Computed values

PBEsol ΔSCF on r2SCAN+rVV10 geometries gives an I atom (bonded to Ti of the surface; one of 4 alike) of intact adsorbed SiI4 on bare (100) face of TiN (0.86 nm⁻² coverage) (remark: its lab check passed, but had no case like this; partly dissociated, with a bond stretched by over 18%; at best metastable, as a reacted form is lower) an EB(I 3d5/2) (EF = 0, calibrated to one experimental line) of 619.14 eV.
HSE06 ΔSCF on r2SCAN+rVV10 geometries gives an I atom (bonded to 2 Zr of the surface) of reacted TiI4 (split into I3Ti (on O and Zr) and I (on Zr)) on bare monoclinic ZrO2(-111) (coverage 0.75 per nm²) (remark: its lab check passed, but had no case like this; other products may be lower) an I 3d5/2 binding energy (referenced to the vacuum level of the adsorbate-free surface, calibrated to one measured line) of 623.92 eV.